Calculated properties

- exchange reaction RhH2Cl(g) + AlH3(g) → RhH3(g) + AlH2Cl(g): ωB97X-D3(BJ) Rh–Cl bond distance (reacting bond, first reactant) 2.18 Å, Mayer bond order in reactant 1 of the Rh–Cl bond involved in the reaction 1.04, Hirshfeld charge of Rh in the first reactant 0.34 e, Al–H bond length (reacting bond, second reactant) 1.59 Å, Mayer bond order (MBO) of the reactive Al–H bond in the second reactant 0.95, charge on the aluminum centre in the second reactant by Hirshfeld partitioning 0.49 e